Computed values

[DFT-PBEsol] TiBiS2 (P-6m2), +1.8% shear strain between [11-20] and [0001]: net moment = 0.09 μB/atom
[DFT (LDA)] Mg2VI6 (P-31m): net moment = 0.33 μB/atom
[DFT (LDA)] Ba2TiMnSe6 (#164), ε_biax = +1.5% in the (0001) plane (remark: not the ground state): net moment = 0.28 μB/atom
[r²SCAN+rVV10] Pb2MnI6 (P-31m): net moment = 0.56 μB/atom
[DFT-r2SCAN] TiV2Co6Sn3 (Immm), at 4 GPa: net moment = 0.67 μB/atom
[DFT-r2SCAN] Mn4CP (#97), lattice parameters set to Mn4BC values: net moment = 0.62 μB/atom
[rev-vdW-DF2] Ba2OsBiO6 (#148) (remark: not the ground state): net moment = 0.30 μB/atom
[PBEsol+SOC] WMoIrCo (Pmmm), on the lattice of WMoIrPt: net moment = 0.00 μB/atom
[MN15-L] D03 Mn3Si: net moment = 2.18 μB/atom
[DFT-r2SCAN] VFe2Rh (I4/mmm) (remark: doubtful): net moment = 1.08 μB/atom
[PBEsol+SOC] Fr2MoAuI6 (#225): net moment = 0.30 μB/atom
[HSE12s] CsCl-type CoSi (#221), uniaxial [001] strain of -0.5%: net moment = 0.47 μB/atom